r2SCAN, against HSE06's band edges predicts that Si incorporated on the S sublattice in Tm2S3 [P21/m] (remark: 4f levels left out) has a donor ionisation energy (EC − ED) of 0.79 eV.
r2SCAN+U, scaled to measurement gives CaSiF6 [R-3] a Mn²⁺ luminescence energy from r2SCAN+U of 2.38 eV.
r2SCAN meta-GGA gives the (10-11) surface of Hf3Os3GeSb2 [P-62m] a surface formation energy of 1.39 J m⁻².
r2SCAN meta-GGA predicts that SrGeTeO6 [P312] has a mass per unit volume of 5.24 g/cm^3, a decomposition energy ΔEd (compound minus competing phases) of -58 meV per atom and an atomisation energy per atom of 4.75 eV/atom.
r2SCAN+rVV10 predicts that CoSrGe3 [I4mm] has a modulus of rigidity (G) of 48 GPa and a Young's modulus of 121 GPa.
HSE06 hybrid DFT predicts that beta-TaON has a low-frequency dielectric constant of 23.5.
HSE06 hybrid DFT predicts that farringtonite Mg3P2O8 has a computed bandgap energy of 7.16 eV.
the RPA on formation and cohesion (on r2SCAN's orbitals) predicts that Mn2Co3Si [Cmmm] has a RPA cohesive energy of 3.90 eV/atom.